| formula | case | theory | remark | result |
|---|---|---|---|---|
| C on O's site with added H near the interface of amorphous Al2O3 on β-Ga2O3(-201) | 0.8 Å into the β-Ga2O3 from interface 1 | HISS | one site in one model; the passivant doesn't stay bonded at the defect; includes a wider rearrangement of the stack; an unsure charge correction; the same calculation in HSE06 missed its lab check | (+5/+1) CTL referenced to the VBM of β-Ga2O3 3.41 eV |
| Sb-doped Σ5 (210)[001] symmetric tilt grain boundary of bcc Mo | Γ = 1/0.89 atoms/nm² | r2SCAN | only its sign was checked against measurements | Δ(2γ_int) per solute atom in the Rice-Wang model, solute in the as-cleaved position (negative = embrittling) -1.93 eV; areal change in separation energy caused by the solute, with no solute rearrangement to other sites on the fracture surface -0.35 J/m² |
| Pca2_1 Hf0.5Zr0.5O2 (101) slab in vacuum (12 cation layers) | polarization along c, alternating Hf and Zr planes, 1 F⁻ adsorbed on the positive surface and as many O replaced by F on the negative surface per 37 Å² cell | LDA on r2SCAN+rVV10 geometries | not checked against measurements; the bare film is only metastable | reaction energy ΔEr of the bare film with HF, releasing H2O, per pair of charges placed on the faces (negative if exothermic) -4.488 eV |
| reaction Ru(EtCp)2* → Ru(cyclo[C(CHCH3)CHCHCHCH])(EtCp)* + H* on Ru(0001) precovered with 7.5 CO per nm² | surface cell area 1.59 nm² | rev-vdW-DF2 | - | d(C–H) at the transition state for the bond being cleaved 1.52 Å; imaginary frequency of the transition state (magnitude, rigid slab) 862 cm⁻¹; total net Bader charge of the adsorbed species in the TS geometry 0.30 e; change in forward activation energy on including zero-point energy -0.13 eV |